Within r2SCAN meta-GGA, B5P2As2Sb (Imm2) is found to have a formation energy of -0.09 eV per atom. Within optB88-vdW, ordered VSe0.25Te1.75 (P3m1) (remark: doubtful: it includes the strain energy of another functional's geometry) is found to have a formation energy of -0.31 eV per atom. LaSc2In2N5 (R3m) was studied in revPBE (remark: doubtful: it includes the strain energy of another functional's geometry), where its formation energy equals -0.86 eV per atom. Within revPBE, Co3Pt3Ni2 (R3m) (remark: doubtful: it includes the strain energy of another functional's geometry) is found to have a formation energy of 0.03 eV per atom.